DFT results

Formula	Case	Functional	Remark	Cumulative average reaction energy up to this coverage, starting from zero [eV]
Ge(110), with one H on each top Ge atom, after adsorbing 8.8 O per nm²	reaction H2O(g) → O(surface) + H2(g), 1.36 nm² cell	r2SCAN+rVV10	this method missed its lab check on metals	-0.26